DFT results

compound  case  functional  remark  segregation energy ΔE_seg from a bulk Ir substitutional site (negative if bound) [eV]
Ru at the Σ5 (310)[001] symmetric tilt grain boundary in fcc Ir  substituting for Ir 0.6 Å from the boundary plane, one solute atom per 0.94 nm²  r²SCAN  this method missed its lab check  0.24